Simulation summary

PBEsol on r²SCAN geometries gives an extra Be atom in amorphous Pd80Si20 (relaxed from the largest voids, mean over sites) (remark: the same calculation in r2SCAN missed its lab check; a learned potential made the glass; single hops understate the barrier to diffusion) a barrier of the easiest single hop of 0.72 eV.

PBEsol on r²SCAN geometries gives Ta_i in amorphous Ru80P20 (optimized from starting points in the largest free-volume pockets, avg. over sites) (remark: the same calculation in r2SCAN missed its lab check; a learned potential made the glass; other atoms move most in some hops; single hops understate the barrier to diffusion) a barrier of the easiest single hop of 1.39 eV.

PBEsol on r²SCAN geometries gives Zr_i in amorphous Zr41Si11N48 (optimized from starting points in the largest free-volume pockets, avg. over sites) (remark: the same calculation in r2SCAN missed its lab check; a learned potential made the glass; other atoms move most in some hops; some hops don't start from their lowest state; the glass settled further at some sites; single hops understate the barrier to diffusion) a barrier of the easiest single hop of 1.21 eV and a solution energy at the easiest hop's saddle (against bulk Zr) of 0.20 eV.

r2SCAN gives an extra V atom in amorphous Cu50Ta50 (relaxed from the largest voids, mean over sites) (remark: this method missed its lab check; a learned potential made the glass; single hops understate the barrier to diffusion) a barrier of the easiest single hop of 1.00 eV.

r2SCAN predicts that Sb_i in amorphous Ta4N (optimized from starting points in the largest free-volume pockets, avg. over sites) (remark: this method missed its lab check; a learned potential made the glass; the glass settled further at some sites; other atoms move most in some hops; single hops understate the barrier to diffusion) has a barrier of the easiest single hop of 2.31 eV and a solution energy at the easiest hop's saddle (against bulk Sb) of 2.16 eV.

r2SCAN predicts that Zn_i in amorphous Ni55W45 (optimized from starting points in the largest free-volume pockets, avg. over sites) (remark: this method missed its lab check; a learned potential made the glass; other atoms move most in some hops; single hops understate the barrier to diffusion) has a barrier of the easiest single hop of 2.07 eV.

PBEsol on r²SCAN geometries predicts that Ag_i in amorphous Ni50Ta50 (optimized from starting points in the largest free-volume pockets, avg. over sites) (remark: the same calculation in r2SCAN missed its lab check; a learned potential made the glass; single hops understate the barrier to diffusion) has a barrier of the easiest single hop of 1.91 eV.

r2SCAN predicts that Ta_i in amorphous NbN (optimized from starting points in the largest free-volume pockets, avg. over sites) (remark: this method missed its lab check; a learned potential made the glass; other atoms move most in some hops; the glass settled further at some sites; some hops don't start from their lowest state; single hops understate the barrier to diffusion) has a barrier of the easiest single hop of 2.00 eV and a solution energy at the easiest hop's saddle (against bulk Ta) of 2.07 eV.